Simulation summary

amorphous InGaZnO4 with a low mass density of 5.24 g cm⁻³, In atom (bonded to 5 O; 2.78 Å from the defect) at interstitial H (charge -1; as a hydroxyl; nearest metals In at 2.6 Å, In at 2.6 Å, Ga at 2.7 Å, Ga at 2.8 Å and In at 2.8 Å) | DFT (r2SCAN) (remark: not checked against measurements; a learned potential made the glass; metals trap two of the electrons, and in HSE06 such forms are almost never as stable as charge +1; without the cell's charged background, about 0.2 eV higher per unit of positive charge; with the core hole its sign may differ) | In 1s BE shift (initial state only) vs. mean In BE of the defect-free film: 0.26 eV | initial-state ΔBE(In 1s) vs. the same atom without the defect: -0.11 eV